DFT results

F_O in a stack of (010)-oriented m-HfO₂ between (001)-oriented TiN electrodes with an O excess of 7.5 nm⁻², 4.5 Å from the electrode's outer plane at interface 1, in the monoclinic HfO2, at a site bonded to 3 Hf, 9.4×10¹³ per cm² by LAK (remark: one site in one model; includes a wider rearrangement of the stack; not checked against measurements) → E_f at the electrode's EF (F₂ and O₂ molecule references) -0.52 eV
N_O in the TiN(001)/a-Al₂O₃/TiN(001) stack with 5.2 excess O per nm², 5.3 Å from the electrode's outer plane at interface 1, in the amorphous Al2O3, at a site bonded to 3 Al, 8.6×10¹³ per cm² by HSE06 (remark: one site in one model; the defect moves or rebonds away from this site; includes a wider rearrangement of the stack; a lone defect's would differ; not checked against measurements) → E_f at the electrode's EF (N₂ and O₂ molecule references) 4.32 eV
Sc_Al substitution in the Mo(110)/amorphous Al₂O₃/Mo(110) sandwich containing 6.2 extra O per nm², 2.4 Å from the electrode's outer plane at interface 1, at a site bonded to 5 O, 8.9×10¹³ per cm² by PBEsol (remark: one site in one model; not checked against measurements) → formation energy at the electrode's Fermi level (against hcp Sc and fcc Al) -1.33 eV